First-principles data

DFT-r2SCAN run on Sr2PdAu3Ga4 (P-4m2) finished: CIELAB lightness L* = 87, CIELAB a* = -3, b* = 7, C* (CIELAB color) = 8
DFT-r2SCAN run on SrYAu (P4/nmm, no. 129) finished: CIELAB lightness L* = 76, CIELAB a* = 5, b* = 13, C* (CIELAB color) = 14
DFT-r2SCAN run on MgPdZn2 (I4/mmm, no. 139) finished: CIELAB lightness L* = 83, CIELAB a* = 1, b* = -1, C* (CIELAB color) = 2
DFT-r2SCAN run on TaVNiIr (Pmmm, no. 47) finished: CIELAB lightness L* = 82, CIELAB a* = 0.00, b* = 4, C* (CIELAB color) = 4
DFT-r2SCAN run on CaZrPd6 (P4/mmm, no. 123) finished: CIELAB lightness L* = 82, CIELAB a* = -6, b* = 3, C* (CIELAB color) = 6
DFT-r2SCAN run on Mg6ZnGa (Amm2, no. 38) finished: CIELAB lightness L* = 95, CIELAB a* = 0.00, b* = -1, C* (CIELAB color) = 1
DFT-r2SCAN run on LaFeNi4 (P-6m2) finished: CIELAB lightness L* = 83, CIELAB a* = 1, b* = 3, C* (CIELAB color) = 3
r²SCAN+rVV10 run on SnNb4Se8 (C2/m, no. 12) finished: CIELAB lightness L* = 70, CIELAB a* = -1, b* = -4, C* (CIELAB color) = 4